Simulation summary

At the r2SCAN meta-GGA level, Li on Zn's site next to interstitial H in wurtzite ZnO (P63mc) (charge 0, atom: Zn with 4 O at 1.96 to 2.00 Å and 1 Li at 2.61 Å, 2.6 Å from the defect) shows a net Bader charge on Zn in the ground state of 1.26 e and a Zn Bader charge variation ΔQ with respect to the perfect lattice of -0.01 e.

At the r2SCAN on r2SCAN+rVV10 geometries level, a surface Zn atom (bonded to 3 O, and to O of the adsorbate; 1.6 Å below the adsorbate-free surface's top heavy atom) beside intact adsorbed Si(OEt)4 on bare a-InGaZnO4 (coverage = 0.86/nm2) (remark: one small patch, and a learned potential made the glass; at best metastable, as a reacted form is lower) shows a Zn Bader charge (ground state) of 1.32 e and an atoms-in-molecules (AIM) charge on Zn with the core vacancy present and its charge counted of 1.91 e.